DFT results

HSE run on Hf7PdN8 (space group P1), intermediate pair configuration (remark: doubtful: it includes the strain energy of another functional's geometry) finished: E_int of the pair (< 0 for attraction) = -0.541 eV
GGA-PBEsol run on Sc5CNCl7 (space group P1), close pair (remark: doubtful: the reference from which the result counts may be unsound) finished: E_int of the pair (< 0 for attraction) = 0.240 eV
GGA-PBEsol run on In7FeP8 (space group P-4m2), distant pair (remark: doubtful: the cells may be in different spin or electronic states, so their differences needn't come from the stated change) finished: E_int of the pair (< 0 for attraction) = -0.091 eV
optB88-vdW run on Y2Pd6PS7 (space group I222), middle pair (remark: doubtful: it includes the strain energy of another functional's geometry) finished: E_int of the pair (< 0 for attraction) = 0.084 eV
r2SCAN+rVV10 run on Ge3Bi12Si2Te19 (space group P31m), distant pair (remark: doubtful: the reference from which the result counts may be unsound) finished: E_int of the pair (< 0 for attraction) = -0.497 eV
SevenNet-l3i5 (machine-learned potential) run on Li18Th9As16Se2 (space group R3m), distant pair finished: E_int of the pair (< 0 for attraction) = 0.067 eV
GGA-PBEsol run on HfW2MoSi7As (space group Amm2), intermediate pair configuration (remark: doubtful: the reference from which the result counts may be unsound) finished: E_int of the pair (< 0 for attraction) = 0.054 eV
OFR2 run on Ag7HgAl4 (space group P1), near configuration (remark: doubtful: it includes the strain energy of another functional's geometry) finished: E_int of the pair (< 0 for attraction) = 0.123 eV
SevenNet-l3i5 (machine-learned potential) run on Si10C9Br (space group Cm), far pair finished: E_int of the pair (< 0 for attraction) = 0.149 eV
MACE-MPA-0 (machine-learned potential) run on Nb24Te7Br (space group Pmmm), intermediate pair configuration finished: E_int of the pair (< 0 for attraction) = 0.108 eV
HSE run on La6Rh10Pt2Ga3As9 (space group C2), intermediate pair configuration (remark: doubtful: it includes the strain energy of another functional's geometry) finished: E_int of the pair (< 0 for attraction) = -0.351 eV
AM05 run on Ir4NbSn7 (space group Fd-3m), distant pair (remark: doubtful: it includes the strain energy of another functional's geometry) finished: E_int of the pair (< 0 for attraction) = 0.507 eV